First-principles data

compound & space group & system & method & Bader atomic charge of iridium in the transition-state configuration [e] & magnetic moment of Ir at the transition state [μB] & transition-state relaxation volume [Å3] & minimum Ir-N distance at the transition state [Å] & minimum Ir-Hf distance at the transition state [Å] \\
\hline
HfN & Fm$\bar{3}$m & interstitial Ir (Ir$_\text{i}$) diffusion & r²SCAN & -0.39 & 0 & 26.7 & 2.03 & 2.25 \\